DFT results

cubic ordered InP0.75Sb0.25 [P-43m] by PET-OMAD-S (machine-learned potential) => volume 27.5 Å³ per atom
tetragonal ordered Cd0.5Hg0.5Te [P-4m2] by Stillinger-Weber (force field) => energy of mixing from CdTe and HgTe in the F-43m structure 0.02 meV/atom
AlSb [F-43m], at 2 GPa by rSCAN => calculated smallest direct gap 2.313 eV [experiment: AlSb (F-43m) at ambient pressure: smallest direct gap = 2.27 eV (300 K)]
tetragonal Al2GaPN4 [I-42m] by PET-OMat-S (machine-learned potential) => lowest optical phonon at the zone centre (negative if imaginary) -73.80 cm⁻¹